Computed values

Q: What does r2SCAN give for IrZrSi (Pnma)?
A: The E_f is -1.20 eV/atom.

Q: What does rev-vdW-DF2 give for BaTlOBr (Pmmn)?
A: The E_f is -1.68 eV/atom.

Q: What does r2SCAN give for InLa3O6 (R-3)?
A: The ρ_calc is 6.17 g/cc and the E_coh per atom is 6.33 eV/atom.

Q: What does r²SCAN+rVV10 give for Mg2CaCl6 (R-3)?
A: The ρ_calc is 2.33 g/cc, the formation energy with respect to competing phases is 25 meV/atom and the E_coh per atom is 3.92 eV/atom.